Calculated properties

Q: What does r2SCAN+rVV10 give for V$_{2}$NiSi$_{2}$ (Immm)?
A: The formation energy per atom is -0.54 eV/atom.

Task: estimate the HSE06 hybrid DFT result for CaHfSe$_{3}$ (P-1).
Answer: formation energy per atom -1.65 eV/atom

Q: What does BEEF-vdW give for tetragonal LaVO4 (I41/amd)?
A: The formation energy per atom is -3.13 eV/atom.

Q: What does rMS-RPBEl give for Y$_{3}$InN (Pm-3m) (remark: doubtful: it includes the strain energy of another functional's geometry)?
A: The formation energy per atom is -1.01 eV/atom.

Task: estimate the PET-OMAD-S (machine-learned potential) result for Mg$_{5}$CdTe$_{6}$ (P31m).
Answer: formation energy per atom -0.75 eV/atom

Task: estimate the PBEsol+D3(BJ) result for BaMg$_{2}$S$_{3}$ (P-3m1).
Answer: formation energy per atom -1.74 eV/atom

Task: estimate the rSCAN result for Y$_{2}$Se$_{2}$Te (Immm) (remark: doubtful: it includes the strain energy of another functional's geometry).
Answer: formation energy per atom -2.03 eV/atom

Task: estimate the DFT-LDA result for RbKPdBr4 (Pmmm).
Answer: formation energy per atom -1.42 eV/atom

Task: estimate the r2SCAN meta-GGA result for Hf$_{5}$Cu (P4/mmm).
Answer: formation energy per atom -0.02 eV/atom

Task: estimate the WC result for In4PBiSb2 (Amm2) (remark: doubtful: it includes the strain energy of another functional's geometry).
Answer: formation energy per atom -0.02 eV/atom

Task: estimate the MACE-MPA-0 (machine-learned potential) result for Zn$_{2}$La$_{2}$CuAgP$_{4}$ (Cm).
Answer: formation energy per atom -0.77 eV/atom

Q: What does r2SCAN meta-GGA give for KTlS$_{2}$ (P-6m2)?
A: The formation energy per atom is -0.71 eV/atom.

Task: estimate the PET-OMat-S (machine-learned potential) result for CdZnGe$_{2}$As$_{4}$ (I-4).
Answer: formation energy per atom -0.11 eV/atom

Q: What does BEEF-vdW give for CaCo$_{2}$SiSn (I4mm)?
A: The formation energy per atom is -0.35 eV/atom.

Task: estimate the r2SCAN meta-GGA result for Ti$_{2}$AgAl$_{3}$ (P3m1).
Answer: formation energy per atom -0.10 eV/atom

Q: What does SCAN+rVV10 give for K2BeO2 (I4/mmm)?
A: The formation energy per atom is -2.01 eV/atom.

Task: estimate the optPBE-vdW result for TaNi3Al2 (P4/mmm).
Answer: formation energy per atom -0.51 eV/atom

Q: What does DFT (PBEsol) give for HfZr$_{2}$NbN$_{4}$ (Pmmm)?
A: The formation energy per atom is -1.73 eV/atom.

Task: estimate the DFT (PBEsol) result for TaAu3Zn2 (P4/mmm).
Answer: formation energy per atom -0.19 eV/atom

Task: estimate the DFT (PBEsol) result for lanthanum hafnate (C2/m).
Answer: formation energy per atom -3.53 eV/atom

Task: estimate the BEEF-vdW result for VW2NbSi8 (P4/mmm).
Answer: formation energy per atom -0.37 eV/atom

Q: What does PET-MAD-S 1.6 (machine-learned potential) give for Ba$_{2}$AgSb (Fm-3m)?
A: The formation energy per atom is -0.89 eV/atom.

Task: estimate the DFT (PBEsol) result for Zr$_{2}$RuIn (P4/mmm).
Answer: formation energy per atom -0.44 eV/atom

Task: estimate the r2SCAN meta-GGA result for Fe$_{2}$NiPb (F-43m).
Answer: formation energy per atom 0.30 eV/atom